Simulation summary

HgGa2SnP4 (space group I-4)
functional: DD-r2SCANH with spin-orbit coupling
calculated E_gap: 1.29 eV

hexagonal Co1 Mg3 (space group P6₃cm, hexagonal)
functional: r²SCAN
net spin moment: 0.00 μB per atom